First-principles data

Calculations on Ag2GaBSe4 (I-4) with DFT (r2SCAN) yield a Se 4p orbital occupancy per atom of 4.5 and an occupied Se 4p band centre relative to the VBM of -3.17 eV.
Calculations on SnHfTe3 (Pnma, orthorhombic) with r2SCAN+rVV10 shifted to the HSE06 gap yield a computed onset energy in excess of the band gap E_g of 0.22 eV, an optical absorption edge at 10 μm⁻¹ (direct transitions only) of 1.37 eV, an optical absorption coefficient for vertical transitions at a wavelength of 589 nm of 20 per μm and an ideal solar cell efficiency for a 0.5 μm thick absorber with direct absorption only of 20.4 %.
Calculations on Tb2NdRb3S6 (C2/m, monoclinic) with r2SCAN+rVV10 shifted to the HSE06 gap yield a refractive index along c* at a wavelength of 589 nm of 2.18, an index of refraction for a-polarized light (589 nm) of 2.30 and a refractive index for 589 nm light polarised parallel to the b-axis of 2.30.
Calculations on C2H8Br2N2Zn (Ima2, orthorhombic) with DFT (r2SCAN) yield a r2SCAN-calculated gap in the absence of spin-orbit effects of 4.78 eV.